Simulation summary

When the (010) surface of MgB12C2 (space group Imma) (ending in half a plane of Mg over BC) is calculated with r²SCAN, the surface energy is 2.81 J/m^2.